DFT results

Within r2SCAN+rVV10, Fm-3m Rb2O(110) on Pmc21 ScAlN2(110) [wurtzite (10-10)] is found to have an interface separation energy of 2.00 J/m², a closest atomic contact across the interface of 1.99 Å and a dipole-induced potential shift at the interface of -2.02 eV.
F-43m ZnSe(110) on top of Fd-3m Ge(110), fit 2 was studied in r2SCAN+rVV10, where its interface separation work (W_sep) equals 1.07 J/m², its minimum atom–atom separation across the interface equals 2.39 Å and its dipole-induced energy shift at the interface equals 0.03 eV.
Within r2SCAN+rVV10, Pt3Sn(111) on top of KCl(001) (remark: this method failed a lab check: a work of adhesion's change between two substrates) is found to have a work of interfacial separation per unit area of 0.40 J/m², a W_adh (upper limit 2 × metal surface energy) of 0.40 J/m² and a contact angle (CA) of 140 °.
Fm-3m TaC(100) on P6/mmm TaB2(10-12) was studied in r2SCAN+rVV10, where its interface separation energy equals 3.52 J/m², its closest atomic contact across the interface equals 2.13 Å and its ΔΦ (film relative to the substrate) equals -0.50 eV.
Ir(111) on Bi2O3(−101) (bismite structure) was studied in r2SCAN+rVV10 (remark: this method failed a lab check: a work of adhesion's change between two substrates), where its work of interfacial separation per unit area equals 1.15 J/m², its W_adh (upper limit 2 × metal surface energy) equals 1.15 J/m² and its contact angle (CA) equals 127 °.
P-6m2 MoP(0001) on Fdd2 Y3Ge5(010) was studied in r2SCAN+rVV10, where its interface separation energy equals 3.41 J/m², its closest atomic contact across the interface equals 2.53 Å and its ΔΦ (film relative to the substrate) equals 0.21 eV.
TiAl(101) on top of YF3(111) was studied in r2SCAN+rVV10 (remark: this method failed a lab check: a work of adhesion's change between two substrates), where its work of interfacial separation per unit area equals 0.89 J/m², its W_adh (upper limit 2 × metal surface energy) equals 0.89 J/m² and its contact angle (CA) equals 124 °.
R-3m YOF(0001) on P21/m PbTi3O7(001) was studied in r2SCAN+rVV10, where its interface separation energy equals 1.21 J/m², its closest atomic contact across the interface equals 2.00 Å and its dipole-induced potential shift at the interface equals -0.48 eV.
Within r2SCAN+rVV10, Fm-3m Cu(111) on top of Fm-3m Ni(111) is found to have an interface separation energy of 4.25 J/m², a closest atomic contact across the interface of 2.49 Å and a ΔΦ (film relative to the substrate) of 0.08 eV.
Within r2SCAN+rVV10, P63/mmc Ti2AlN(0001) on top of P4/nmm SnO(001) (remark: this method failed a lab check: work of separation) is found to have an interface separation energy of 1.79 J/m².
Al(111) on top of Zr-terminated SrZrO3(101) was studied in r2SCAN+rVV10 (remark: this method failed its lab check), where its work of interfacial separation per unit area equals 1.21 J/m², its W_adh (upper limit 2 × metal surface energy) equals 1.21 J/m² and its contact angle (CA) equals 80 °.
Within r2SCAN+rVV10, Pnma PtSi(011) on top of C2/c Ta2O5(100) (remark: this method failed a lab check: work of separation) is found to have an interface separation energy of 1.06 J/m².
I41/amd TiO2(101) on top of P42/mnm ZnF2(100) was studied in r2SCAN+rVV10, where its interface separation energy equals 0.84 J/m², its closest atomic contact across the interface equals 1.87 Å and its dipole-induced potential shift at the interface equals -0.21 eV.
Within r2SCAN+rVV10, P6/mmm YSi2(10-11) on I-4 BPO4(100) (remark: this method failed a lab check: work of separation) is found to have an interface separation energy of 0.26 J/m².
Cmcm TaB(001) on Fm-3m ScB12(111) was studied in r2SCAN+rVV10, where its interface separation energy equals 4.82 J/m², its closest atomic contact across the interface equals 1.73 Å and its ΔΦ (film relative to the substrate) equals -1.95 eV.
Within r2SCAN+rVV10, P21/c Pb2O3(10-1) on Fm-3m Mg2Sn(110) is found to have an interface separation energy of 2.97 J/m², a closest atomic contact across the interface of 1.89 Å and a dipole-induced potential shift at the interface of 0.66 eV.
Within r2SCAN+rVV10, Ag(001) on top of IrSi(011) is found to have a work of interfacial separation per unit area of 2.31 J/m², a W_adh (upper limit 2 × metal surface energy) of 2.31 J/m², a contact angle (CA) of 39 ° and an interface distance d_int of 1.80 Å.
F-43m BN(100) on top of Pbca PdS2(001) was studied in r2SCAN+rVV10, where its interface separation energy equals 1.00 J/m², its closest atomic contact across the interface equals 1.84 Å and its dipole-induced potential shift at the interface equals -0.30 eV.
R-3m MgCN2(11-20) on top of Pmc21 AlInN2(010) [wurtzite (10-10)] was studied in r2SCAN+rVV10, where its interface separation energy equals 1.78 J/m², its closest atomic contact across the interface equals 2.10 Å and its dipole-induced potential shift at the interface equals -0.85 eV.
Within r2SCAN+rVV10, Pm-3m Cu3Au(110) on top of Im-3m Cr(110) is found to have an interface separation energy of 3.74 J/m², a closest atomic contact across the interface of 2.47 Å and a ΔΦ (film relative to the substrate) of -0.35 eV.
Within r2SCAN+rVV10, P63/mmc InSe(0001) on top of Cmcm Ta3N5(001) is found to have an interface separation energy of 0.45 J/m², a closest atomic contact across the interface of 2.95 Å and a dipole-induced potential shift at the interface of -0.43 eV.
Fm-3m ZrB12(110) on top of P21/c Ba2TiO4(10-1) was studied in r2SCAN+rVV10 (remark: this method failed a lab check: work of separation), where its interface separation energy equals 2.07 J/m².
Within r2SCAN+rVV10, R-3m Ba3Nb2O8(0001) on top of P63mc AlN(10-10) is found to have an interface separation energy of 1.79 J/m², a closest atomic contact across the interface of 1.93 Å and a dipole-induced potential shift at the interface of -5.08 eV.
Within r2SCAN+rVV10, R3c ZnSnO3(11-20) on top of C2/m Zn2V2O7(111) is found to have an interface separation energy of 1.78 J/m², a closest atomic contact across the interface of 1.80 Å and a dipole-induced potential shift at the interface of 0.04 eV.
Within r2SCAN+rVV10, Fm-3m ScS(100) on top of P4/nmm BaHfN2(001) (remark: this method failed a lab check: work of separation) is found to have an interface separation energy of 0.66 J/m².
P-3m1 MgI2(0001) on R-3 ZnGeO3(0001) was studied in r2SCAN+rVV10, where its interface separation energy equals 0.33 J/m², its closest atomic contact across the interface equals 3.07 Å and its dipole-induced potential shift at the interface equals -0.54 eV.
Within r2SCAN+rVV10, P3121 Te(10-10) on I-42m Cu2ZnGeS4(110) is found to have an interface separation energy of 0.45 J/m², a closest atomic contact across the interface of 2.50 Å and a dipole-induced potential shift at the interface of -0.75 eV.
Fm-3m Ir(110) on top of Fm-3m NiSi2(110) was studied in r2SCAN+rVV10, where its interface separation energy equals 4.99 J/m², its closest atomic contact across the interface equals 2.46 Å and its ΔΦ (film relative to the substrate) equals 0.44 eV.
I-42d ZnSnAs2(110) on top of I-42d AgInSe2(110) was studied in r2SCAN+rVV10, where its interface separation work (W_sep) equals 1.23 J/m², its minimum atom–atom separation across the interface equals 2.52 Å and its dipole-induced energy shift at the interface equals -0.21 eV.
Within r2SCAN+rVV10, P42/mnm MoO2(100) on top of Pm-3m ScRh3(111) is found to have an interface separation energy of 2.98 J/m², a closest atomic contact across the interface of 2.08 Å and a ΔΦ (film relative to the substrate) of 1.86 eV.
Within r2SCAN+rVV10, F-43m CdTe(110) on top of Cc Cu2GeS3(010) is found to have an interface separation energy of 0.33 J/m², a closest atomic contact across the interface of 2.59 Å and a dipole-induced potential shift at the interface of -0.35 eV.
Pnma BaCO3(100) on P-3m1 CaZn2P2(0001) was studied in r2SCAN+rVV10, where its interface separation energy equals 0.54 J/m², its closest atomic contact across the interface equals 2.08 Å and its dipole-induced potential shift at the interface equals -1.02 eV.